Computed values

We ran r²SCAN with semicore states on a Zn atom (bonded to 5 O at 1.99 to 2.36 Å) in amorphous In-Zn oxide (In:Zn = 1:1) (defect-free, quenched sample 5) (remark: such values missed their lab check; a learned potential made the glass) and found that its electric quadrupole interaction constant C_Q(⁶⁷Zn) is 21.2 MHz.
We ran r2SCAN on an O atom (bonded to 3 In; 2.91 Å from the defect) at two interstitial H from a split H2 (charge 0; as one H on metal and a hydroxyl; the metals nearest to either H are In at 1.7 Å, Ga at 2.5 Å, In at 2.7 Å, In at 2.8 Å and In at 3.0 Å) in a-In-Ga-O (cation ratio In:Ga = 2:1) (remark: not checked against measurements; a learned potential made the glass; with the core hole its sign may differ) and found that its initial-state contribution to the O 1s binding energy shift from the average over O atoms in the defect-free film is -0.62 eV and its initial-state O 1s core-level binding energy shift relative to the same atom in the defect-free structure is -0.31 eV.
When the B_Si–F_C center in 4H-SiC (4H polytype, charge +1, spin 1/2, on the hexagonal site of Si and the quasi-cubic site of C, about C1 symmetry, nucleus: Si with 4 C at 1.88 to 1.89 Å, 2.89 Å from the atom with the most spin) is calculated with HSE06 (remark: this charge is never the stable one), the atomic spin population (Voronoi partitioning) is 0.024 electrons, the s-projected spin magnetization within the atom's PAW sphere is 0.003 electrons, the atomic p spin population ρp (PAW sphere) is 0.003 electrons and the atomic d spin population ρd (PAW sphere) is 0.006 electrons.
When out-diffusion of boron at the (110) face of rhodium (1.6 B atoms/nm², from its most stable site up to 2.15 Å deep to that on the surface) is calculated with RPBE + harmonic transition-state theory on rescaled rev-vdW-DF2 geometries and vibrations (remark: not checked against measurements; a host atom moved far off its site), the log₁₀[k(200 °C)/s⁻¹] is 10.5, the log₁₀[k(300 °C)/s⁻¹] is 10.9 and the log₁₀[k(400 °C)/s⁻¹] is 11.2.
We ran r²SCAN+rVV10 on a bilayer of boron phosphide on WSSe (Se-W-S from the bottom) with its upper layer shifted 5/12 of the cell's long diagonal from AbA Ab stacking (sites lettered from the bottom, anions in capitals, strained to a common lattice, AbA Bc is at 1/3) (remark: not checked against measurements) and found that its relative stacking energy (reference: AbA Bc) is 8.94 meV per unit cell, its spacing of the atomic planes bounding the van der Waals gap is 3.432 Å and its potential step ΔV (upper minus lower vacuum) is -588.9 mV.
When a surface Ru atom (bonded to H and 9 Ru, and to Si of the adsorbate; 1.1 Å below the adsorbate-free surface's top heavy atom) beside reacted SiH2(NHtBu)2 (split into C8H20N2Si (on O and Ru) and 2 × H (on Ru)) on Ru(0001), with a quarter layer of O in hcp hollows (2×2) (coverage 0.57 per nm²) is calculated with RPBE ΔSCF on r²SCAN+rVV10 geometries (remark: its lab check passed, but had no case like this; other products may be lower), the Ru 3d5/2 binding energy (referenced to the Fermi level, calibrated to one measured line) is 279.69 eV and the Ru 3d5/2 CLS relative to the substrate component is -0.31 eV.
We ran LAK with a full core hole on r²SCAN geometries on an O atom (neighbours Ga at 1.81 Å (which has 4 O), In at 2.10 Å (6 O), In at 2.27 Å (5 O); 3.37 Å from the defect) at an O vacancy (charge 0; the missing O was bonded to 4 In; nearest metals In at 1.8 Å, In at 1.9 Å, In at 1.9 Å, In at 3.6 Å and In at 3.7 Å) in amorphous 5:1:3 indium-gallium-zinc oxide (1 eV broadening, energy scale calibrated to ZnO's measured peak) (remark: not checked against measurements; a learned potential made the glass) and found that its X-ray absorption cross-section σ at O K-edge peak 1 of 2 is 0.89 Mb and its O K-edge absorption cross section at the 2nd of 2 peaks is 0.79 Mb.
We ran HISS on C on O's site with added F near the interface of amorphous Al2O3 on amorphous InGaZnO4 (1.2 Å into the amorphous InGaZnO4 from interface 1) (remark: one site in one model; includes a wider rearrangement of the stack; an unsure charge correction; its depth differs with its charge; not checked against measurements) and found that its defect passivation energy, F2 molecule reference, mid-gap Fermi level of amorphous InGaZnO4 (negative = energy released) is -2.82 eV and its passivation reaction energy at the midgap Fermi level of amorphous InGaZnO4, HF consumed and 1/2 H2 formed (negative if exothermic) is 0.22 eV.
We ran r²SCAN-D4//ωB97X-D3(BJ) on RuOF4 + H2S → Ru(OH)(SH)F4 (addition, gas phase) (remark: not checked against measurements; spin-contaminated; a far lower saddle may exist) and found that its activation enthalpy at 298 K relative to the separated reactants on the singlet surface is 77.0 kJ/mol.
We ran LDA on SrHfO3 perovskite with 1 Zn on Hf sites and 1 oxygen vacancy per 8 f.u. (lowest arrangement found, stress-free, space group P1, pseudocubic axes a ≤ b ≤ c, single domain at 0 K and fixed strain) (remark: the same calculation in r2SCAN+rVV10 missed its lab check) and found that its lowest principal value of the static dielectric constant κ is 21.7, its intermediate principal component of the diagonalized static dielectric tensor is 25.0 and its static dielectric constant εs (largest principal component) is 27.5.
When iPrOH adsorbed on bare rutile TiO2(110) (coverage 0.87 per nm², intact) is calculated with r²SCAN+rVV10, the shortest bond from adsorbate O to surface Ti is 2.13 Å, the H-bond distance (shortest), adsorbate O-H donor, H···O acceptor is 1.90 Å, the largest change in d(C–O) from the free to the adsorbed molecule is 0.028 Å and the largest change in d(O–H) from the free to the adsorbed molecule is 0.024 Å.
We ran RPBE on rescaled rev-vdW-DF2 geometries on diffusion of subsurface Cl toward the Al-terminated Al3Ti(110) surface (1.4 Cl atoms/nm², from its most stable site 2.15 to 5 Å deep to that on the surface) (remark: not checked against measurements; metastable, as a structure with a displaced host atom lies over 1 eV lower; the saddle leads to a state with a displaced host atom; not the effective barrier, as the route passes a lower minimum that would trap the atom) and found that its ETS − EIS without zero-point energy is 0.02 eV.